Relaxed structures from a DFT study of interstitial Na at the Cd core of the Frank partial of interstitial type in CdTe (F-43m)

They can include metastable forms and reference structures, such as a clean host or a free molecule. Learned potentials proposed many of the starting structures, and made any amorphous part.

The defect in the dipole's cell (Cd312NaTe312, charge -1), relaxed in r2SCAN:
625
Lattice="24.1519 -24.6526 0.0031 23.9229 24.6526 -0.1369 0 0 18.5481" pbc="T T T"
Cd 33.379 -11.414 -0.058
Te 38.882 -1.997 -0.095
Te 25.32 3.316 -0.081
Cd 28.054 4.229 -0.086
Cd 19.751 4.252 -0.057
Te 28.048 7.094 -0.099
Cd 30.716 8.14 -0.105
Cd 14.703 8.744 -0.051
Cd 38.487 9.315 -0.127
Te 30.758 11.015 -0.117
Te 14.643 11.602 -0.074
Cd 30.606 -14.8 -0.036
Te 14.687 -12.496 0.014
Te 30.607 -11.988 -0.046
Cd 17.256 -11.25 -0.012
Te 9.506 -9.477 0.003
Te 17.366 -8.402 -0.013
Cd 12.056 -8.168 0.023
Cd 36.159 -8.193 -0.005
Cd 19.945 -7.163 -0.036
Te 36.105 -5.38 0.049
Te 12.226 -5.338 0.05
Cd 6.756 -5.105 0.016
Cd 38.854 -4.817 -0.04
Te 19.978 -4.301 -0.038
Te 6.704 -2.287 -0.003
Cd 17.058 0.304 -0.044
Te 17.024 3.314 0.003
Te 33.515 3.518 -0.04
Te 11.861 8.532 0.012
Cd 11.827 5.779 0.292
Cd 37.012 -0.252 1.271
Te 34.445 -1.087 2.048
Te 8.074 1.545 2.007
Cd 38.041 2.122 1.958
Cd 13.666 -1.04 2.089
Te 40.767 1.446 2.137
Cd 45.515 2.4 2.114
Cd 32.091 -7.463 2.238
Te 40.256 -5.803 2.226
Cd 43.006 -5.163 2.193
Te 16.012 -4.681 2.233
Te 32.057 -4.599 2.242
Cd 34.842 -4.036 2.222
Cd 26.764 -3.311 2.233
Te 43.127 -2.357 2.156
Cd 8.048 -1.251 2.23
Cd 40.509 -1.349 2.187
Te 26.785 -0.456 2.231
Cd 29.537 0.422 2.21
Cd 21.219 0.469 2.25
Cd 5.37 2.379 2.182
Te 29.455 3.301 2.234
Te 12.864 4.085 2.227
Cd 23.914 4.224 2.239
Cd 15.652 4.57 2.246
Te 37.425 4.777 2.204
Cd 40.056 5.834 2.165
Te 23.963 7.079 2.225
Te 32.085 7.26 2.233
Cd 26.672 8.019 2.217
Cd 18.594 8.217 2.238
Cd 34.561 8.716 2.215
Te 26.726 10.873 2.206
Te 18.64 11.075 2.224
Te 34.684 11.566 2.202
Cd 21.369 11.866 2.215
Cd 29.389 11.91 2.202
Te 21.401 14.703 2.199
Te 29.448 14.765 2.191
Cd 24.09 15.603 2.192
Cd 16.095 16.033 2.225
Cd 32.041 15.962 2.19
Te 24.092 18.435 2.173
Cd 26.741 19.419 2.178
Cd 24.113 23.223 2.157
Te 24.227 -23.26 2.262
Te 21.378 -19.441 2.294
Cd 24.002 -18.434 2.293
Te 16.036 -16.008 2.319
Te 31.917 -15.777 2.274
Te 23.957 -15.608 2.291
Cd 18.635 -14.876 2.307
Cd 26.613 -14.652 2.282
Te 34.688 -12.393 2.29
Te 18.667 -12.046 2.304
Te 26.617 -11.825 2.28
Cd 13.293 -11.744 2.346
Cd 29.32 -10.972 2.273
Cd 21.279 -10.916 2.288
Te 37.47 -9.171 2.318
Te 21.322 -8.07 2.281
Te 29.331 -8.143 2.26
Cd 15.95 -7.54 2.277
Cd 23.994 -7.074 2.269
Te 8.219 -5.858 2.308
Te 24.049 -4.225 2.254
Cd 18.571 -3.403 2.283
Te 2.832 -2.4 2.317
Te 18.514 -0.517 2.277
Te 21.171 3.332 2.258
Cd 32.131 4.366 2.286
Te 5.04 5.19 2.27
Cd 7.688 6.071 2.274
Te 15.845 7.483 2.257
Cd 13.359 12.641 2.273
Te 13.43 -8.903 2.365
Cd 10.798 -4.607 2.362
Te 10.867 -1.767 2.449
Cd 10.533 9.443 2.363
Cd 37.35 0.5 4.183
Cd 11.781 5.447 4.437
Cd 38.941 -4.749 4.515
Te 39.005 -1.953 4.477
Cd 44.401 -1.422 4.479
Te 30.894 -0.547 4.544
Cd 33.698 0.309 4.514
Cd 25.369 0.453 4.546
Te 4.002 1.435 4.485
Te 44.444 1.385 4.497
Cd 8.962 2.346 4.538
Te 33.601 3.302 4.529
Cd 28.047 4.225 4.544
Te 41.413 5.121 4.518
Te 28.041 7.091 4.536
Te 35.956 7.93 4.525
Cd 22.591 8.011 4.543
Cd 38.485 9.261 4.508
Te 22.677 10.866 4.531
Te 30.751 11.019 4.528
Cd 25.369 11.803 4.521
Cd 17.388 12.153 4.547
Cd 33.294 12.34 4.528
Te 25.419 14.649 4.51
Te 17.38 14.983 4.541
Cd 20.119 15.696 4.528
Cd 28.076 15.657 4.503
Te 20.135 18.514 4.517
Te 28.093 18.496 4.49
Cd 22.813 19.408 4.506
Te 22.879 22.234 4.487
Cd 25.499 -22.251 4.553
Te 25.288 -19.425 4.609
Cd 20.101 -18.507 4.636
Cd 27.925 -18.456 4.594
Te 20.022 -15.695 4.631
Te 27.921 -15.636 4.594
Cd 30.608 -14.783 4.575
Cd 22.648 -14.649 4.616
Te 14.702 -12.539 4.646
Te 30.633 -11.968 4.588
Te 22.637 -11.818 4.612
Cd 33.401 -11.338 4.605
Cd 17.248 -11.238 4.614
Cd 25.306 -10.85 4.602
Te 33.366 -8.503 4.578
Te 17.346 -8.387 4.595
Te 25.338 -8.012 4.593
Cd 36.151 -7.951 4.568
Cd 19.938 -7.18 4.601
Cd 28.047 -7.115 4.583
Cd 6.787 -5.074 4.603
Te 36.109 -5.088 4.572
Te 19.985 -4.318 4.582
Te 28.091 -4.267 4.57
Cd 14.694 -3.938 4.625
Cd 30.837 -3.432 4.561
Cd 22.661 -3.31 4.571
Te 6.818 -2.244 4.574
Cd 4.128 -1.383 4.618
Te 22.641 -0.453 4.558
Cd 17.11 0.394 4.603
Cd 41.83 2.349 4.56
Te 16.977 3.347 4.561
Te 25.318 3.309 4.556
Cd 19.73 4.248 4.566
Cd 35.922 5.03 4.583
Te 8.971 5.15 4.598
Te 19.865 7.133 4.557
Cd 30.705 8.146 4.552
Te 11.843 8.289 4.616
Cd 14.653 8.698 4.567
Te 14.618 11.552 4.595
Te 9.5 -9.469 4.657
Cd 12.03 -8.116 4.684
Te 14.583 -1.08 4.676
Te 12.137 -5.279 4.752
Te 11.707 1.748 4.932
Cd 11.544 -1.111 5.077
Cd 37.671 1.902 6.507
Cd 40.539 -1.321 6.747
Te 40.234 -5.805 6.82
Cd 42.98 -5.149 6.832
Te 43.138 -2.346 6.808
Cd 29.49 0.425 6.847
Te 7.667 1.391 6.804
Te 40.538 1.47 6.847
Cd 45.609 2.386 6.841
Cd 32.181 4.25 6.848
Te 32.099 7.177 6.839
Cd 26.661 8.019 6.847
Cd 34.554 8.675 6.846
Te 26.717 10.874 6.842
Te 34.687 11.529 6.838
Cd 29.371 11.928 6.833
Te 21.413 14.698 6.847
Te 29.433 14.778 6.829
Cd 24.101 15.603 6.834
Cd 16.078 16.032 6.845
Cd 32.02 15.981 6.831
Te 24.115 18.437 6.826
Cd 26.767 19.424 6.813
Cd 24.12 23.236 6.81
Te 24.326 -23.243 6.926
Te 29.201 -19.407 6.925
Cd 24.008 -18.437 6.932
Te 31.911 -15.722 6.908
Te 23.967 -15.611 6.933
Cd 18.607 -14.88 6.942
Cd 26.626 -14.66 6.92
Te 34.696 -12.416 6.909
Te 18.648 -12.046 6.938
Te 26.625 -11.832 6.918
Cd 29.328 -10.979 6.909
Cd 21.264 -10.923 6.931
Te 37.426 -9.065 6.887
Te 21.309 -8.076 6.924
Te 29.334 -8.147 6.902
Cd 15.976 -7.61 6.943
Cd 32.083 -7.426 6.897
Cd 23.982 -7.079 6.912
Te 16.098 -4.757 6.923
Te 32.068 -4.574 6.881
Te 24.021 -4.231 6.902
Cd 34.86 -3.966 6.901
Cd 18.617 -3.393 6.903
Cd 26.733 -3.318 6.893
Te 2.849 -2.391 6.926
Te 34.571 -1.068 6.941
Te 18.555 -0.514 6.898
Te 26.749 -0.464 6.876
Cd 21.246 0.469 6.877
Cd 5.059 2.437 6.885
Te 21.155 3.332 6.884
Te 29.457 3.296 6.853
Cd 23.895 4.223 6.865
Te 37.416 4.661 6.933
Cd 40.012 5.795 6.862
Cd 7.71 6.14 6.904
Te 23.956 7.078 6.861
Te 15.83 7.455 6.891
Cd 18.595 8.211 6.878
Cd 10.547 9.395 6.907
Te 18.644 11.065 6.869
Cd 21.374 11.859 6.853
Cd 13.338 12.732 6.887
Te 21.391 -19.457 6.964
Te 16.018 -16.039 6.971
Cd 13.296 -11.781 6.962
Te 13.443 -8.941 6.974
Te 8.155 -5.841 6.956
Cd 8.067 -1.421 6.959
Cd 15.917 4.514 6.953
Cd 10.69 -4.525 7.085
Te 12.987 4.7 7.091
Te 10.745 -1.753 7.598
Te 12.017 2.119 7.639
Cd 36.959 -0.224 8.183
Te 14.539 -0.92 8.811
Cd 9.227 2.509 8.798
Te 39.009 -2.027 9.029
Cd 38.888 -4.823 9.116
Cd 30.698 8.15 9.121
Te 30.747 11.022 9.139
Cd 33.293 12.335 9.148
Te 28.065 18.48 9.147
Cd 22.811 19.424 9.139
Te 22.846 22.252 9.131
Cd 27.926 -18.435 9.248
Te 27.931 -15.619 9.246
Cd 30.623 -14.769 9.245
Cd 22.631 -14.663 9.248
Te 30.638 -11.955 9.234
Te 22.635 -11.831 9.245
Cd 33.412 -11.357 9.235
Cd 25.304 -10.856 9.236
Te 33.363 -8.509 9.216
Te 25.34 -8.018 9.23
Cd 36.137 -7.935 9.205
Cd 19.939 -7.172 9.246
Cd 28.048 -7.119 9.226
Te 36.068 -5.067 9.234
Te 19.972 -4.31 9.242
Te 28.094 -4.273 9.213
Cd 14.67 -3.764 9.151
Cd 30.84 -3.438 9.211
Cd 22.651 -3.312 9.23
Cd 44.349 -1.429 9.172
Te 30.779 -0.555 9.22
Te 22.623 -0.454 9.21
Cd 17.06 0.298 9.225
Cd 25.351 0.454 9.198
Te 3.945 1.424 9.248
Te 44.359 1.382 9.155
Cd 41.715 2.271 9.238
Te 25.301 3.309 9.182
Te 33.543 3.299 9.173
Cd 19.75 4.248 9.217
Cd 28.029 4.222 9.159
Te 41.397 5.069 9.198
Te 9.057 5.247 9.21
Te 19.867 7.132 9.197
Te 28.035 7.089 9.159
Te 35.947 7.932 9.181
Cd 22.591 8.011 9.181
Cd 14.707 8.734 9.213
Cd 38.48 9.275 9.155
Te 22.673 10.864 9.176
Te 14.659 11.592 9.169
Cd 25.364 11.797 9.162
Cd 17.422 12.201 9.187
Te 25.409 14.642 9.159
Te 17.385 15.029 9.172
Cd 28.064 15.644 9.153
Cd 20.127 15.723 9.16
Te 20.127 18.542 9.155
Cd 25.468 -22.225 9.29
Te 25.291 -19.404 9.259
Cd 20.076 -18.521 9.286
Te 20.001 -15.709 9.262
Te 14.684 -12.531 9.295
Cd 17.248 -11.266 9.27
Te 9.503 -9.475 9.276
Te 17.362 -8.417 9.265
Cd 12.053 -8.166 9.295
Te 12.225 -5.337 9.32
Cd 6.755 -5.101 9.291
Te 6.701 -2.282 9.279
Cd 4.035 -1.396 9.278
Cd 33.521 0.236 9.346
Te 17.024 3.307 9.277
Cd 35.831 5.073 9.265
Te 11.865 8.534 9.287
Cd 11.828 5.778 9.56
Cd 37.687 1.878 9.812
Te 8.102 1.546 11.28
Te 37.47 -9.161 11.435
Cd 13.675 -1.039 11.359
Cd 32.081 4.391 11.387
Te 31.926 -15.767 11.55
Cd 29.351 -10.912 11.547
Te 29.402 -8.079 11.539
Cd 32.168 -7.327 11.539
Te 40.195 -5.759 11.475
Cd 42.946 -5.135 11.461
Te 16.009 -4.686 11.506
Te 32.206 -4.454 11.51
Te 24.04 -4.238 11.542
Cd 34.97 -3.61 11.54
Cd 26.757 -3.322 11.545
Te 42.957 -2.318 11.454
Cd 40.292 -1.369 11.472
Cd 8.06 -1.251 11.503
Te 35.13 -0.681 11.517
Te 26.73 -0.466 11.529
Cd 29.458 0.434 11.549
Cd 21.209 0.468 11.521
Te 40.192 1.419 11.456
Cd 5.405 2.39 11.452
Cd 45.512 2.398 11.495
Te 21.168 3.33 11.533
Te 29.412 3.308 11.481
Te 12.866 4.086 11.497
Cd 23.911 4.223 11.512
Te 37.353 4.264 11.511
Cd 15.655 4.569 11.519
Te 5.056 5.198 11.544
Cd 39.833 5.672 11.47
Cd 7.702 6.081 11.545
Te 23.96 7.077 11.498
Te 32.063 7.279 11.45
Te 15.85 7.482 11.526
Cd 26.668 8.017 11.479
Cd 18.597 8.222 11.516
Cd 34.552 8.709 11.494
Te 26.724 10.871 11.477
Te 18.643 11.081 11.509
Te 34.68 11.557 11.477
Cd 21.371 11.872 11.496
Cd 29.385 11.908 11.466
Cd 13.362 12.651 11.485
Te 21.399 14.71 11.487
Te 29.449 14.764 11.462
Cd 24.089 15.607 11.478
Cd 32.035 15.97 11.459
Cd 16.088 16.077 11.49
Te 24.087 18.441 11.471
Cd 26.739 19.42 11.465
Cd 24.089 23.222 11.465
Te 24.218 -23.258 11.583
Te 21.397 -19.441 11.603
Cd 24.017 -18.415 11.581
Te 15.982 -16.137 11.595
Te 23.966 -15.591 11.57
Cd 18.567 -14.942 11.58
Cd 26.623 -14.624 11.556
Te 34.694 -12.381 11.573
Te 18.647 -12.098 11.579
Te 26.647 -11.796 11.554
Cd 13.287 -11.748 11.612
Cd 21.255 -10.944 11.563
Te 13.427 -8.908 11.634
Te 21.314 -8.093 11.559
Cd 15.947 -7.545 11.551
Cd 23.985 -7.088 11.552
Te 8.222 -5.852 11.579
Cd 10.802 -4.602 11.634
Cd 18.567 -3.406 11.56
Te 2.811 -2.398 11.608
Te 18.507 -0.52 11.551
Cd 10.541 9.453 11.637
Te 10.877 -1.764 11.725
Te 36.079 -5.31 13.625
Cd 36.161 -8.125 13.734
Cd 33.616 0.508 13.653
Na 37.716 1.222 13.691
Te 33.419 3.498 13.72
Cd 11.789 5.448 13.708
Cd 25.558 -22.235 13.822
Cd 30.606 -14.783 13.849
Cd 38.826 -4.753 13.788
Te 6.83 -2.247 13.845
Te 38.764 -1.934 13.827
Cd 44.277 -1.42 13.767
Te 22.612 -0.457 13.838
Te 30.921 -0.525 13.824
Cd 25.325 0.462 13.833
Te 4.043 1.435 13.754
Te 44.199 1.395 13.764
Cd 8.985 2.349 13.813
Cd 41.535 2.301 13.797
Te 25.314 3.317 13.831
Te 16.979 3.354 13.838
Cd 28.044 4.242 13.81
Cd 19.734 4.252 13.844
Cd 35.83 5.011 13.837
Te 41.337 5.095 13.792
Te 19.869 7.137 13.834
Te 28.033 7.103 13.804
Te 35.984 7.877 13.774
Cd 22.597 8.011 13.821
Cd 30.699 8.145 13.793
Cd 14.659 8.708 13.83
Cd 38.492 9.272 13.771
Te 22.681 10.865 13.809
Te 30.748 11.021 13.79
Te 14.612 11.563 13.829
Cd 25.374 11.798 13.799
Cd 17.376 12.185 13.818
Cd 33.28 12.358 13.786
Te 25.423 14.644 13.788
Te 17.351 15.02 13.817
Cd 28.082 15.648 13.782
Cd 20.094 15.72 13.799
Te 20.086 18.542 13.787
Te 28.102 18.488 13.765
Cd 22.77 19.424 13.782
Te 22.774 22.256 13.763
Te 25.315 -19.415 13.881
Cd 20.034 -18.526 13.9
Cd 27.948 -18.445 13.867
Te 19.992 -15.712 13.899
Te 27.919 -15.628 13.867
Cd 22.621 -14.656 13.884
Te 14.699 -12.538 13.911
Te 30.615 -11.969 13.862
Te 22.637 -11.823 13.883
Cd 33.376 -11.35 13.887
Cd 17.252 -11.243 13.885
Cd 25.308 -10.844 13.871
Te 9.495 -9.456 13.925
Te 33.35 -8.518 13.856
Te 17.345 -8.393 13.867
Te 25.362 -8.004 13.865
Cd 19.936 -7.185 13.875
Cd 28.072 -7.095 13.859
Cd 6.794 -5.077 13.879
Te 19.98 -4.323 13.859
Te 28.16 -4.245 13.854
Cd 14.695 -3.939 13.897
Cd 30.93 -3.426 13.855
Cd 22.655 -3.314 13.853
Cd 4.143 -1.384 13.886
Te 14.591 -1.081 13.947
Cd 17.112 0.402 13.878
Te 8.98 5.152 13.869
Te 11.85 8.29 13.886
Cd 12.028 -8.112 13.951
Te 12.138 -5.277 14.023
Te 11.728 1.753 14.213
Cd 11.557 -1.107 14.352
Cd 36.519 -1.88 16.025
Te 35.241 0.671 16.031
Cd 45.602 2.391 15.986
Cd 24.117 23.235 16.04
Te 24.312 -23.244 16.142
Te 37.418 -9.128 16.132
Te 40.151 -5.75 16.127
Cd 42.908 -5.15 16.105
Te 32.285 -4.49 16.149
Cd 35.186 -4.166 16.139
Te 43.005 -2.333 16.108
Cd 40.387 -1.354 16.061
Te 26.738 -0.458 16.138
Cd 29.463 0.452 16.096
Te 7.689 1.387 16.076
Te 40.121 1.421 16.079
Te 29.439 3.321 16.131
Cd 23.907 4.227 16.149
Cd 32.137 4.347 16.136
Te 37.393 4.377 16.114
Cd 39.841 5.774 16.102
Te 23.965 7.081 16.14
Te 32.084 7.252 16.111
Cd 26.672 8.018 16.132
Cd 18.593 8.221 16.15
Cd 34.562 8.7 16.066
Te 26.725 10.871 16.12
Te 18.634 11.078 16.134
Te 34.685 11.549 16.088
Cd 21.367 11.865 16.122
Cd 29.385 11.91 16.114
Te 21.402 14.704 16.107
Te 29.441 14.763 16.105
Cd 24.093 15.605 16.101
Cd 32.022 15.98 16.107
Cd 16.045 16.081 16.128
Te 24.107 18.44 16.08
Cd 26.764 19.42 16.078
Te 21.401 -19.45 16.191
Te 29.209 -19.409 16.199
Cd 24.015 -18.421 16.188
Te 15.992 -16.056 16.239
Te 31.908 -15.733 16.178
Te 23.968 -15.597 16.195
Cd 18.587 -14.897 16.216
Cd 26.628 -14.641 16.19
Te 34.695 -12.438 16.173
Te 18.646 -12.058 16.209
Cd 13.296 -11.769 16.226
Te 26.636 -11.811 16.188
Cd 21.262 -10.927 16.202
Cd 29.339 -10.938 16.184
Te 13.442 -8.931 16.243
Te 21.316 -8.078 16.194
Te 29.385 -8.105 16.175
Cd 15.977 -7.606 16.213
Cd 32.143 -7.341 16.174
Cd 23.989 -7.077 16.179
Te 8.161 -5.843 16.231
Te 16.095 -4.753 16.198
Te 24.04 -4.227 16.172
Cd 18.613 -3.388 16.177
Cd 26.758 -3.315 16.159
Te 2.842 -2.394 16.179
Cd 8.079 -1.426 16.231
Te 18.549 -0.509 16.177
Cd 21.238 0.477 16.162
Cd 5.087 2.438 16.157
Te 21.163 3.339 16.162
Cd 15.918 4.529 16.229
Cd 7.719 6.131 16.179
Te 15.827 7.472 16.165
Cd 10.544 9.38 16.175
Cd 13.35 12.687 16.15
Cd 10.695 -4.527 16.36
Te 12.988 4.709 16.368
Te 10.756 -1.756 16.871
Te 12.029 2.126 16.922
Cd 37.52 1.795 17.666
Te 14.538 -0.917 18.091
Cd 9.231 2.505 18.083
Cd 41.725 2.305 18.202
Cd 33.535 0.556 18.325
Te 44.371 1.398 18.3
Cd 14.669 -3.762 18.428
Cd 30.922 -3.431 18.426
Cd 44.386 -1.409 18.381
Te 30.864 -0.524 18.383
Te 41.397 5.094 18.359
Cd 35.902 5.155 18.369
Te 35.947 8.008 18.414
Te 22.672 10.866 18.443
Cd 25.366 11.796 18.436
Cd 33.302 12.331 18.417
Te 25.409 14.64 18.422
Te 17.37 15.031 18.432
Cd 28.068 15.638 18.423
Cd 20.117 15.716 18.426
Te 20.121 18.534 18.395
Te 28.066 18.475 18.41
Cd 22.804 19.42 18.395
Te 22.868 22.249 18.369
Cd 25.46 -22.234 18.511
Te 25.279 -19.413 18.515
Cd 20.081 -18.515 18.508
Cd 27.915 -18.451 18.516
Te 20.011 -15.7 18.525
Te 27.914 -15.635 18.513
Cd 22.64 -14.655 18.517
Te 22.641 -11.822 18.516
Cd 25.31 -10.844 18.505
Te 33.342 -8.574 18.474
Te 25.352 -8.005 18.497
Cd 28.06 -7.097 18.482
Te 28.149 -4.248 18.467
Cd 22.657 -3.305 18.491
Cd 4.04 -1.399 18.528
Te 22.633 -0.447 18.484
Cd 25.363 0.461 18.473
Te 3.941 1.42 18.5
Te 9.057 5.243 18.491
Te 19.867 7.137 18.467
Cd 22.593 8.013 18.456
Cd 17.408 12.201 18.456
